Crystal, Case, Theory, Remark, A_iso(¹³⁹La) [MHz], Anisotropic ¹³⁹La hyperfine coupling constant b (A∥ = a + 2b) [MHz]
hexagonal lanthanum(III) oxide, "nitrogen substitutional on oxygen next to a nitrogen substitutional on oxygen, charge +3, spin 1/2, on the O site with 4 La at a mean 2.39 Å and the O site with 4 La at a mean 2.39 Å, about Ci symmetry, nucleus: La with 6 O at 2.34 to 2.71 Å and 1 N at 2.98 Å, 2.98 Å from the atom with the most spin, mean of 2 alike", DD-PBE0 on HSE06 geometries, the isotropic part lacks core polarization, -3.56, 0.24